With r²SCAN, we obtain for Mg2Ag3 (I4/mmm) a shear modulus of 23 GPa and a Young modulus of 62 GPa.